DFT results

With transition-state theory on rev-vdW-DF2//r²SCAN+rVV10 (no better than guessing on published processes), we obtain for the initial uptake of bis(ethylcyclopentadienyl)ruthenium after the inhibitor C6H6 (100 Pa; a full layer wherever it stays) on bare Ru(0001) vs. methylated amorphous SiO2 standing in for SiOCH, σ(Si-CH3) = 2.8 nm⁻², σ(OH) = 1.4 nm⁻² (precursor pressure at the surface 10 Pa) (remark: this method missed its lab check on sticking probabilities; first steps on ideal surfaces, not a film's selectivity; one patch of a glass that a learned potential made; the limits are for a further step that takes 1 s or no time; the slab may have a lower form; this approach missed its lab check on selectivity; uptake on Ru(0001) is rough; uptake on SiOCH may be too high) a lower limit of log10 of the uptake rate on Ru(0001) over that on SiOCH (150 °C) of 3.0 and a upper limit of log10 of the uptake rate on Ru(0001) over that on SiOCH (150 °C) of 6.0.